Calculated properties

Task: estimate the r²SCAN result for AmSbO4 in P21/c.
Answer: occupation n_5p per Sb atom 1.1, mean energy of the filled antimony 5p states measured from the valence band edge -6.66 eV, occupation n_2p per O atom 4.9 and mean energy of the filled oxygen 2p states measured from the valence band edge -4.28 eV

Q: What does r²SCAN give for Sc2RhSn in P4/mmm?
A: The occupation n_3d per Sc atom is 1.8, the barycentre of the filled part of the Sc 3d band referenced to the Fermi energy is -2.40 eV, the occupation n_4d per Rh atom is 8.4, the barycentre of the filled part of the Rh 4d band referenced to the Fermi energy is -3.01 eV, the occupation n_5s per Sn atom is 1.4 and the barycentre of the filled part of the Sn 5s band referenced to the Fermi energy is -7.81 eV.

Q: What does r2SCAN+rVV10 give for Tl2CaInCl5 in Cmc21?
A: The occupation n_3p per Cl atom is 5.6 and the mean energy of the filled chlorine 3p states measured from the valence band edge is -2.37 eV.

Q: What does r2SCAN+rVV10 give for LaPtSb in P63mc?
A: The occupation n_5d per La atom is 2.0, the barycentre of the filled part of the La 5d band referenced to the Fermi energy is -3.06 eV, the occupation n_4f per La atom is 0.2, the barycentre of the filled part of the La 4f band referenced to the Fermi energy is -2.16 eV, the occupation n_5d per Pt atom is 9.1 and the barycentre of the filled part of the Pt 5d band referenced to the Fermi energy is -3.56 eV.

Task: estimate the r²SCAN result for Ba8RhAg2Au in P2/m.
Answer: occupation n_5d per Au atom 9.8 and barycentre of the filled part of the Au 5d band referenced to the Fermi energy -4.90 eV

Q: What does r²SCAN give for CoNi2ZnN in P4/mmm?
A: The occupation n_2p per N atom is 4.4 and the barycentre of the filled part of the N 2p band referenced to the Fermi energy is -7.08 eV.

Q: What does r²SCAN give for trizinc diarsenate in P21/c?
A: The occupation n_3d per Zn atom is 9.9, the mean energy of the filled zinc 3d states measured from the valence band edge is -4.09 eV, the occupation n_4s per As atom is 0.5, the mean energy of the filled arsenic 4s states measured from the valence band edge is -8.91 eV, the occupation n_4p per As atom is 1.2 and the mean energy of the filled arsenic 4p states measured from the valence band edge is -4.96 eV.

Task: estimate the r2SCAN+U result for Li4MnV3(PO4)4 in Pm.
Answer: occupation n_2p per O atom 5.1 and mean energy of the filled oxygen 2p states measured from the valence band edge -5.85 eV

Task: estimate the r2SCAN+U+rVV10 result for RbVBr3 in P-3c1.
Answer: occupation n_4p per Rb atom 6.0, mean energy of the filled rubidium 4p states measured from the valence band edge -10.80 eV, occupation n_3d per V atom 3.7, mean energy of the filled vanadium 3d states measured from the valence band edge -0.92 eV, occupation n_4p per Br atom 5.6 and mean energy of the filled bromine 4p states measured from the valence band edge -2.96 eV

Q: What does r²SCAN give for RbGeF5 in P4/mmm?
A: The occupation n_2p per F atom is 5.6 and the mean energy of the filled fluorine 2p states measured from the valence band edge is -1.82 eV.

Q: What does r2SCAN+rVV10 give for La4Y3ScSe8 in R-3m?
A: The occupation n_4p per Se atom is 4.5 and the barycentre of the filled part of the Se 4p band referenced to the Fermi energy is -4.83 eV.

Task: estimate the r²SCAN result for Ti4Ir2Cu3 in P-3m1.
Answer: occupation n_3d per Ti atom 2.9, barycentre of the filled part of the Ti 3d band referenced to the Fermi energy -2.36 eV, occupation n_5d per Ir atom 8.0, barycentre of the filled part of the Ir 5d band referenced to the Fermi energy -3.74 eV, occupation n_3d per Cu atom 9.7 and barycentre of the filled part of the Cu 3d band referenced to the Fermi energy -3.36 eV

Task: estimate the r²SCAN result for RhPdPtCu in P4mm.
Answer: occupation n_4d per Rh atom 8.1, barycentre of the filled part of the Rh 4d band referenced to the Fermi energy -2.76 eV, occupation n_4d per Pd atom 9.3, barycentre of the filled part of the Pd 4d band referenced to the Fermi energy -2.93 eV, occupation n_5d per Pt atom 9.0 and barycentre of the filled part of the Pt 5d band referenced to the Fermi energy -3.48 eV

Q: What does r²SCAN give for Sr5Au2Bi in I4/mcm?
A: The occupation n_5d per Au atom is 9.8, the barycentre of the filled part of the Au 5d band referenced to the Fermi energy is -4.78 eV, the occupation n_6s per Bi atom is 1.9, the barycentre of the filled part of the Bi 6s band referenced to the Fermi energy is -10.85 eV, the occupation n_6p per Bi atom is 4.9 and the barycentre of the filled part of the Bi 6p band referenced to the Fermi energy is -2.40 eV.

Q: What does r2SCAN+rVV10 give for SrEuMnSe3 in Cmcm?
A: The occupation n_5d per Eu atom is 1.6, the occupation n_4f per Eu atom is 6.9, the mean energy of the filled europium 4f states measured from the valence band edge is -0.09 eV, the occupation n_3d per Mn atom is 5.4, the mean energy of the filled manganese 3d states measured from the valence band edge is -4.08 eV and the occupation n_4p per Se atom is 4.9.

Q: What does r²SCAN give for Hf3Ni3As4 in I-43d?
A: The occupation n_5d per Hf atom is 3.0, the mean energy of the filled hafnium 5d states measured from the valence band edge is -2.90 eV, the occupation n_3d per Ni atom is 8.9, the mean energy of the filled nickel 3d states measured from the valence band edge is -2.29 eV, the occupation n_4s per As atom is 1.6 and the mean energy of the filled arsenic 4s states measured from the valence band edge is -11.44 eV.

Task: estimate the r²SCAN result for Cu3In2Cr4Se12 in C2/m.
Answer: occupation n_3d per Cu atom 9.6, barycentre of the filled part of the Cu 3d band referenced to the Fermi energy -2.16 eV, occupation n_5s per In atom 1.0, barycentre of the filled part of the In 5s band referenced to the Fermi energy -6.12 eV, occupation n_5p per In atom 1.7 and occupation n_3d per Cr atom 4.7

Q: What does r2SCAN+rVV10 give for Na2BaZnSb2 in Pmc21?
A: The occupation n_5p per Ba atom is 6.0, the mean energy of the filled barium 5p states measured from the valence band edge is -13.38 eV, the occupation n_3d per Zn atom is 10, the mean energy of the filled zinc 3d states measured from the valence band edge is -7.20 eV, the occupation n_5s per Sb atom is 1.8 and the mean energy of the filled antimony 5s states measured from the valence band edge is -8.66 eV.

Q: What does r²SCAN give for LaCeGeSi in Amm2?
A: The occupation n_5d per La atom is 2.2, the barycentre of the filled part of the La 5d band referenced to the Fermi energy is -2.22 eV, the occupation n_4f per La atom is 0.2, the barycentre of the filled part of the La 4f band referenced to the Fermi energy is -1.62 eV, the occupation n_5d per Ce atom is 2.3 and the barycentre of the filled part of the Ce 5d band referenced to the Fermi energy is -1.84 eV.

Q: What does r²SCAN give for BaRhPdSn2 in I-4m2?
A: The occupation n_5s per Sn atom is 1.5, the barycentre of the filled part of the Sn 5s band referenced to the Fermi energy is -7.58 eV, the occupation n_5p per Sn atom is 2.9 and the barycentre of the filled part of the Sn 5p band referenced to the Fermi energy is -2.72 eV.

Task: estimate the r²SCAN result for Zn2Al2S5 in P21.
Answer: occupation n_3d per Zn atom 10, mean energy of the filled zinc 3d states measured from the valence band edge -5.92 eV, occupation n_3p per Al atom 1.6, occupation n_3p per S atom 4.9 and mean energy of the filled sulfur 3p states measured from the valence band edge -2.23 eV

Task: estimate the r2SCAN+rVV10 result for In3Te4 in R-3m.
Answer: occupation n_5s per In atom 1.2, barycentre of the filled part of the In 5s band referenced to the Fermi energy -5.63 eV, occupation n_5p per In atom 1.7, occupation n_5s per Te atom 1.7, barycentre of the filled part of the Te 5s band referenced to the Fermi energy -11.21 eV and occupation n_5p per Te atom 4.3

Q: What does r²SCAN give for Y3Mg2RhIr2Sn in Amm2?
A: The occupation n_5s per Sn atom is 1.4, the barycentre of the filled part of the Sn 5s band referenced to the Fermi energy is -8.20 eV, the occupation n_5p per Sn atom is 2.9 and the barycentre of the filled part of the Sn 5p band referenced to the Fermi energy is -3.39 eV.

Q: What does r²SCAN give for CrRh3Pt2 in Cmmm?
A: The occupation n_3d per Cr atom is 4.9, the barycentre of the filled part of the Cr 3d band referenced to the Fermi energy is -2.18 eV, the occupation n_4d per Rh atom is 8.2, the barycentre of the filled part of the Rh 4d band referenced to the Fermi energy is -2.84 eV, the occupation n_5d per Pt atom is 8.9 and the barycentre of the filled part of the Pt 5d band referenced to the Fermi energy is -3.80 eV.